First-principles data

When Sc on Hf's site next to W on Hf's site in monoclinic HfO2 (P21/c) (charge -1, spin 1, about C1 symmetry) is calculated with HSE06 hybrid DFT, the net spin magnetization summed over all Hf sites is 0.06 electrons, the net spin magnetization summed over all O sites is 0.42 electrons, the net spin magnetization summed over all Sc sites is 0.00 electrons and the net spin magnetization summed over all W sites is 1.51 electrons.
When N on O's site next to Ta on Hf's site in HfZrO4 (Pc) (polar orthorhombic phase, Hf and Zr in alternate (001) planes, charge +1, spin 1/2, on the O site with 2 Hf and 1 Zr at a mean 2.11 Å, about C1 symmetry) is calculated with DD-PBE0 on HSE06 geometries (remark: this charge is never the stable one), the net spin magnetization summed over all Hf sites is 0.00 electrons, the net spin magnetization summed over all N sites is 0.82 electrons, the net spin magnetization summed over all O sites is 0.20 electrons, the net spin magnetization summed over all Ta sites is -0.01 electrons and the net spin magnetization summed over all Zr sites is -0.01 electrons.